Computed values

Task: estimate the HSE06 result for O$_{4}$SbTa (space group #14).
Answer: formation energy -2.23 eV per atom

Q: What does r2SCAN+rVV10 give for BrCl$_{3}$Na$_{2}$Sn (space group #44)?
A: The formation energy is -1.62 eV per atom.

Q: What does PBEsol give for B$_{2}$Nb$_{2}$Re (space group #127)?
A: The formation energy is -0.70 eV per atom.

Task: estimate the r2SCAN result for GeMoSi (space group #129).
Answer: formation energy -0.31 eV per atom

Task: estimate the r2SCAN+rVV10 result for AsGaGeInLi (space group #160).
Answer: formation energy -0.33 eV per atom

Task: estimate the r2SCAN+rVV10 result for Bi$_{3}$Sb$_{6}$Sn (space group #160).
Answer: formation energy 0.01 eV per atom

Task: estimate the r2SCAN+U result for V2O3F (space group Cmcm).
Answer: formation energy -2.67 eV per atom

Q: What does r2SCANh give for Mg2Ga2(CN2)5 (space group P-1)?
A: The formation energy is -0.34 eV per atom.